Simulation summary

| formula | space group | case | method | remark | VBM depth below vacuum [eV] |
|---|---|---|---|---|---|
| SbAsS3 | Pnma | (102) surface, ending in half a plane of S over Sb, from the bulk band edges | hybrid DFT (HSE06) | - | 5.78 |
| tetragonal PdHo₂BaO₅(100) surface | P4/mbm | Ho termination above 2 O, from the bulk band edges | hybrid DFT (HSE06) | 4f levels left out | 3.75 |
| orthorhombic SnSr₂(001) surface | Pnma | Sr termination above Sn, from the bulk band edges | DFT (r2SCAN) | - | 2.54 |
| cubic double perovskite NbCrSr₂O₆(100) surface | - | CrNbO₄ termination above Sr₂O₂, from the bulk band edges | hybrid DFT (HSE06) | - | 5.91 |
| monoclinic NdP₅(010) surface | P2₁/m | P termination above P, P and P, from the bulk band edges | DFT (r2SCAN) | 4f levels left out | 5.16 |
| orthorhombic MnLiPO₄(001) surface | Cmcm | a half-occupied layer of Mn termination above O, from the bulk band edges | hybrid DFT (HSE06) | - | 6.36 |
| Cu2TeS3 | Cc | (110) surface, ending in Te over S and Cu, from the bulk band edges | DFT (r2SCAN) | - | 5.17 |
| CsAgBr2 | Cmcm | (001) surface, ending in CsAgBr2 over CsAgBr2, from the bulk band edges | hybrid DFT (HSE06) | - | 5.91 |
| Ba2Pt3O8 | C2/m | (111) surface, ending in O over PtO, from the bulk band edges | DFT (r2SCAN) | - | 4.62 |
| tetragonal BeS(100) surface | P4₂/mnm | Be termination above S, from the bulk band edges | DFT (r2SCAN) | - | 6.75 |
| MnTi2O4 | I41/a | (001) surface, ending in 2 O over 2 Ti, from the bulk band edges | hybrid DFT (HSE06) | - | 4.26 |
| rhombohedral ZnBa₃O₄(0001) surface | R3̄c | a half-occupied layer of O termination above Ba₃ZnO₃, from the bulk band edges | DFT (r2SCAN) | - | 3.00 |
| rhombohedral Ga₄CdAs₄Se(011̄20) surface | R3m | Ga4CdAs4Se termination above Ga4CdAs4Se, from the bulk band edges | hybrid DFT (HSE06) | - | 5.42 |
| monoclinic In₂S₃(010) surface | Cc | InS₂ termination above InS, from the bulk band edges | hybrid DFT (HSE06) | - | 6.40 |
| orthorhombic Mg₂OSe(100) surface | Pmmn | Mg₂OSe termination above Mg₂OSe, from the bulk band edges | DFT (r2SCAN) | - | 5.27 |
| monoclinic BaC₂(311̄) surface | C2/c | BaC₂ termination above BaC₂, from the bulk band edges | DFT (r2SCAN) | - | 4.60 |